DFT results

Task: estimate the r²SCAN on HSE06 geometries result for a complex of a nickel interstitial defect and a substitutional zinc impurity in Si-I (charge 0, spin 1, about C3v symmetry, nucleus: Ni with 1 Zn at 2.30 Å and 6 Si at 2.48 to 2.59 Å, part of the defect and with the most spin) (remark: transition-metal guests' couplings missed their lab check; the ground state is unsure; the orbital term is left out, and may be large).
Answer: axial nickel-61 hyperfine coupling constant b (convention A∥ = a + 2b) -6.35 MHz